DFT results

* Hf in P6$_{3}$/mmc, #194, basal edge dislocation with b = 1/3⟨11-20⟩, b = 1/3⟨11-20⟩, line direction ⟨1-100⟩, slip plane (0001), dislocation dipole array with core separation 27 Å: r2SCAN on PBEsol geometries (remark: not checked against measurements) dislocation energy per unit length, including core and elastic contributions 0.984 eV/Å
* CHNC(CH3)NCH adsorbed on Al/Co-terminated CoAl(110): r2SCAN+rVV10//rev-vdW-DF2 (remark: the same calculation in rev-vdW-DF2 missed its lab check; the slab's lower magnetic state isn't used) ΔE$_{f}$ (vs. CH$_{4}$(g), NH$_{3}$(g), H$_{2}$(g)) 4.88 eV
* Mo thermal ALD on Mo(321) (precursor: Mo(C5H5)2H2, reactant: NH$_{3}$), doses: 10 Pa for 2 s then 100 Pa for 10 s, with 5 s purges: a mean-field microkinetic model on r2SCAN+rVV10//rev-vdW-DF2 (worse than guessing on published processes) (remark: this model missed its lab check; every site acts as a step edge in the model; the precursor already loosens a ligand as it lands; the model has no sink for the precursor's carbon, so any that stays limits growth; saturation is unsure, as dense layers rebuild the surface; no growth of Mo, with solid C favoured; that may be false, as this functional puts deposition too far uphill) net Mo deposition per ALD cycle at 100 °C 0.00 atoms/nm², net Mo deposition per ALD cycle at 200 °C 0.00 atoms/nm², net Mo deposition per ALD cycle at 300 °C 0.00 atoms/nm², net Mo deposition per ALD cycle at 400 °C 0.00 atoms/nm²
* low-density amorphous InGaZnO$_{4}$ (5.24 g/cm³), O atom (bonded to 2 In, 1 Ga and 1 Zn; 3.44 Å from the defect) at interstitial H (charge -1; as H on metal; nearest metals Zn at 1.8 Å, In at 1.9 Å, In at 2.8 Å, Ga at 2.8 Å and In at 3.1 Å): HSE06 on r2SCAN geometries (remark: such values missed their lab check; a learned potential made the glass; usually not the lowest form at this charge; the sign means little, as η is near 1) oxygen-17 quadrupolar coupling C_Q -2.41 MHz
* rutile TiO2 with 1 Sn for Ti in 8 formula units, stress-free, space group C2/m, the ideal rutile cell's axes a ≤ b, single domain at 0 K and fixed strain: r2SCAN+rVV10 with PBEsol's Born charges and ε∞ (remark: this method missed its lab check; undoped rutile TiO2 comes out much too soft) dielectric constant along c between fields of ±1 MV/cm 182, induced dipole moment per unit volume along c in a 1 MV/cm field 16.02 μC cm⁻², stored energy density ∫E dP from 0 to 1 MV/cm along c 7.31 J/cm³
* beta-Si$_{3}$N$_{4}$, Ir in an interstitial position (Ir$_{i}$), total magnetization (μB): 1 for q = 0, 0 for q = -1: r²SCAN (remark: the carrier changes its orbital on the way; such barriers missed their lab check, and real ones can be far lower) E$_{b}$,n (classical, CC diagram, q = 0 before capture) 0.50 eV, Marcus barrier for electron capture in charge state 0 0.19 eV, ΔE$_{b}$ for h⁺ capture (Marcus), initial charge state -1 0.23 eV
* isolated slab of 6 cation layers cleaved from bulk Fm-3m fluorite CeO$_{2}$ parallel to (100), H$_{2}$O adsorbed on both faces, 1 per 29 Å² on each: one-shot HSE06 on r2SCAN+rVV10 orbitals and geometries (remark: not checked against measurements; sensitive to the arrangement of H) change in ionization potential relative to the bare film (from the bulk VBM, averaged over both surfaces) -0.88 eV
* magnesium- and fluorine-doped TiO$_{2}$ anatase (1 Mg in place of titanium and 2 F in place of oxygen in 8 formula units), clamped single-domain crystal at 0 K, lowest-energy atomic arrangement found, optimized at zero stress, space group Cm, referred to ideal anatase axes a ≤ b: r2SCAN+rVV10 with PBEsol's Born charges and ε∞ (remark: this method missed its lab check) large-signal permittivity along a over ±1 MV/cm 53.4, change in a-axis polarization from 0 to 1 MV/cm for the field polarity with the smaller response 4.59 μC cm⁻², energy-storage density W at E = 1 MV/cm (E ∥ a, stiffer sense) 2.26 J/cm³, P(1 MV/cm) − P(0) along a in the softer sense 4.69 μC cm⁻², volumetric energy density on charging to 1 MV cm⁻¹ in the dielectrically softer sense along a 2.34 J/cm³
* L12 Al$_{3}$Lu: RPBE (remark: not checked against measurements) ballistic conductance per unit area across the (001) plane 0.607 ×10¹⁵ S/m², ballistic conductance per unit area across the (110) plane 0.604 ×10¹⁵ S/m², ballistic conductance per unit area across the (111) plane 0.584 ×10¹⁵ S/m², direction-averaged specific Sharvin conductance 0.601 ×10¹⁵ S/m²
* an intermediate of the gas-phase ligand exchange Ru(CH3)Cp(CO)2 + AlH3 → RuH(CH3)(CO)2 + AlH2Cp, singlet, with both the old and the new bonds: ωB97X-D3(BJ) Al–C separation for the bond created by the reaction 2.02 angstrom, aluminum-carbon bond order from Mayer analysis for the bond that the reaction forms 1.07
* bare TiN(100), surface Ti atom (bonded to 5 N, and to As of the adsorbate; 0.1 Å below the adsorbate-free surface's top heavy atom) beside intact adsorbed AsH3, coverage 0.86 per nm²: PBEsol ΔSCF on r2SCAN+rVV10 geometries (remark: its lab check passed, but had no case like this; its calibration, in a metal, may not carry over) binding energy E$_{b}$ of the titanium 2p3/2 level with respect to the Fermi energy after calibration to one experimental line 454.77 eV
* OH-terminated amorphous SiO$_{2}$ (4.1 OH nm⁻²), reaction O-H* + Si(OH)(OtBu)3 → O-Si(OtBu)3* + H2O (Si(OH)(OtBu)3 = tris(tert-butoxy)(hydroxy)silane), surface cell area 1.45 nm²: optB88-vdW//r2SCAN+rVV10 (remark: r2SCAN+rVV10 missed its lab check on barriers; one patch of a glass that a learned potential made; the slab has a lower form) activation barrier relative to the adsorbed state 1.72 eV, transition-state energy relative to the separated reactants -0.15 eV
* loss of one H atom from adsorbed CH$_{2}$CC to the surface, forming CHCC* and H*, on Si-terminated NbSi$_{2}$(10-12): harmonic transition-state theory on RPBE//rev-vdW-DF2 log10 of the rate constant of the forward reaction in s⁻¹ at 200 °C 5.1, log10 of the rate constant of the forward reaction in s⁻¹ at 300 °C 6.5, log10 of the rate constant of the forward reaction in s⁻¹ at 400 °C 7.5
* acid-hydrolytic rupture of the Si–N linkage of Si(OH)$_{3}$-NH$_{2}$ (a molecular model of silicon nitride) by H$_{3}$O⁺ in aqueous media, 2 added explicit waters, c(etchant) = 1 mol/L, associative path instead of the lowest path located: DLPNO-CCSD(T)/CBS//B3LYP-D4 plus ωB97M-V/SMD solvation (remark: this method missed its lab check; ωB97M-V's Si-N barriers are far below those from measured etch rates) Gibbs free energy barrier at 25 °C (largest rise from the reactants or any preceding minimum) 42.1 kJ mol⁻¹
* alpha-Ti: RPBE (remark: not checked against measurements; the lattice has imaginary phonons at 295 K in one or more functionals) ballistic conductance per unit area across the (0001) plane 0.686 ×10¹⁵ S/m², ballistic conductance per unit area across the (10-10) plane 0.597 ×10¹⁵ S/m², ballistic conductance per unit area across the (11-20) plane 0.615 ×10¹⁵ S/m², ballistic conductance per unit area across the (10-11) plane 0.622 ×10¹⁵ S/m², direction-averaged specific Sharvin conductance 0.632 ×10¹⁵ S/m²
* the reaction Si3H8* → SiH3SiHSiH3* + H* on Si-terminated IrSi(011) (axes b < a < c): RPBE//rev-vdW-DF2 (remark: not checked against measurements; an adsorbate has partly split) reaction energy E$_{rxn}$, non-interacting separate adsorbates -1.89 eV
* wet chemical oxidation of the Si-Si bond in silicon (cluster model Si(SiH$_{3}$)$_{2}$(OH)-SiH$_{3}$) by aqueous HO$_{2}$⁻, no further explicit waters, etchant at 1 mol/L, an alternative to the lowest path found, multistep oxidation: ωB97M-V/C-PCM//B3LYP-D4 (remark: this method missed its lab check; rough, as a constrained structure stands in for a saddle; with so few waters the separated reactants lie too high, so the etchant seems too reactive) Gibbs free energy barrier at 25 °C (largest rise from the reactants or any preceding minimum) 50.5 kJ mol⁻¹
* gaseous WH2Cl2⁻, quartet, anion of: dichlorodihydridotungsten: B2GP-PLYP-D3(BJ)//ωB97X-D3(BJ) (remark: the doublet is spin-contaminated, so the true gap may differ much) relative electronic energy of the doublet state (quartet = 0) 0.40 eV
* an antiparallel bilayer of SnSe2 midway between AbC AcB and AbC BaC stacking, under a vertical pressure of 1 GPa, sites lettered from the bottom, anions in capitals: rev-vdW-DF2 (remark: not checked against measurements; sensitive to the choice of valence shells) energy (enthalpy) with respect to AbC AcB stacking 38.57 meV per unit cell, vertical distance between the nearest atomic planes of adjacent layers 2.873 angstrom
* gas-phase dissociative ionization e⁻ + GaMe2(SiCl3) → GaMe2 + SiCl3⁺ + 2 e⁻: B2GP-PLYP-D3(BJ)//ωB97X-D3(BJ) (remark: not checked against measurements) thermochemical threshold E$_{th}$(0 K) 10.98 eV
* non-crystalline In–Ga–Zn oxide with [In]:[Ga]:[Zn] = 2:1:1, In atom (with a share of the trapped electrons; neighbours O at 2.16, 2.21, 2.22 and 2.34 Å; nearest metal In at 2.83 Å; 3.59 Å from the defect) at interstitial H (charge -1; as a hydroxyl; nearest metals Zn at 2.3 Å, In at 2.6 Å, In at 2.7 Å, In at 3.0 Å and In at 3.0 Å): r²SCAN (remark: a learned potential made the glass; it may ionize in a larger cell; metals trap two of the electrons, and in HSE06 such forms are almost never as stable as charge +1) change in atomic-sphere s occupancy Δn$_{s}$ (same atom, with the defect minus without) 0.16
* shorted Hf$_{0.5}$Zr$_{0.5}$O$_{2}$-based FeCAP (Pca21 phase, (111) orientation) with Ir(111) electrodes, 8 cation layers, ordered cation arrangement, fcc iridium pseudomorphic to the film, single ferroelectric domain, abrupt junctions, P relative to centrosymmetric cubic fluorite: LDA on r2SCAN+rVV10 geometries (remark: the same calculation in r2SCAN+rVV10 missed its lab check; includes any change in the interface's bonding) Φ$_{n}$(P away from electrode) − Φ$_{n}$(P toward electrode) -0.12 eV
* Co in P6$_{3}$/mmc, #194, silicon atoms randomly occupying cobalt lattice sites, defect-to-lattice-site ratio 6.2:100, initial spin moments aligned parallel: GGA-PBEsol ρ$_{calc}$ 9.20 g cm⁻³, volume dilatation referred to a perfect lattice of as many sites (uncertain by no less than 0.5 percentage points) -0.1 %
* gas-phase reaction SiF3(StBu) → SiF3(SH) + Me2C=CH2: PBE0-D3(BJ) (remark: not checked against measurements) ΔH‡_298K for a single step 174.7 kJ mol⁻¹, activation entropy ΔS‡ at T = 298 K and p = 1 bar for a single step 19 J/(mol K)
* monoclinic P21/c Hf$_{0.5}$Zr$_{0.5}$O$_{2}$ co-doped with Gd (3.12%) and Ta (3.12%) on the cation sublattice, σ = 0, single SQS configuration, Hf$_{15}$Zr$_{15}$GdTaO$_{64}$: r²SCAN (remark: not checked against measurements) mean optical dielectric constant 4.72
* benzene adsorbed on hydroxylated α-Al2O3(0001), with 15.3 bridging OH per nm², not dissociated, surface concentration 0.73E14 cm-2: r2SCAN+rVV10 E$_{def}$,surf 0.02 eV, adsorbate distortion energy 0.00 eV, interaction energy between the deformed adsorbate and the deformed surface -0.50 eV, adsorption energy contribution from nonlocal vdW correlation -0.31 eV
* SiGe (F-43m) with In on 6.25% of the Si sites (1.5×10²¹ cm⁻³), ordered alloy, periodic array of neutral dopants, at the undoped r2SCAN lattice, no spin-orbit coupling: r²SCAN (remark: not checked against measurements) number of mobile holes per impurity atom 1
* amorphous ternary oxide containing indium and gallium in a mole ratio of 3 to 1, 11 O atoms (those within 4 Å of the defect) at an O vacancy (charge 0; the missing O was bonded to 2 In and 1 Ga; nearest metals Ga at 1.6 Å, In at 2.0 Å, In at 2.2 Å, Ga at 3.0 Å and In at 3.5 Å): r²SCAN (remark: not checked against measurements; a learned potential made the glass) average initial-state O 1s core-level binding energy shift relative to the same atoms in the defect-free structure 0.06 eV
* lone copper adatom at an A step on Cu(111) whose edge has nickel in every second site: RPBE (remark: the added element's arrangement is assumed) energy at the lower step edge relative to the terrace -0.585 eV
* zinc-blende InP in F-43m, interstitial P, charge +2, spin 1/2, about C3v symmetry: HSE (remark: this charge is never the stable one) spin population summed over all In atoms 0.14 electrons, spin population summed over all P atoms 0.86 electrons
* gaseous ScF2, name: scandium difluoride: B2GP-PLYP-D3(BJ)//ωB97X-D3(BJ) (remark: not checked against measurements) IE_v 7.18 eV, electron affinity at the fixed neutral geometry 1.11 eV, electron affinity (adiabatic) 1.13 eV, vertical electron detachment energy of the anion 1.19 eV
* gas-phase reaction AlEtCl2 → AlHCl2 + C2H4: transition-state theory on ωB97M(2)//PBE0-D3(BJ) (remark: not checked against measurements) log10 k$_{uni}$ (s⁻¹) in the high-pressure limit at 200 °C -5.6, log10 k$_{uni}$ (s⁻¹) in the high-pressure limit at 300 °C -2.4, log10 k$_{uni}$ (s⁻¹) in the high-pressure limit at 400 °C -0.1